Simulation summary

Task: estimate the r2SCAN on r2SCAN+rVV10 geometries result for a freestanding ZrO₂ membrane with (001) faces and 6 cation layers, derived from the tetragonal P42/nmc polymorph (HCl adsorbed on both surfaces at 2 per 26 Å² each, indexed to lattice parameters 3.6, 3.6 and 5.2 Å) (remark: not checked against measurements; sensitive to the arrangement of H).
Answer: vacuum-level difference ΔE_vac between the two sides (absolute value) 0.00 eV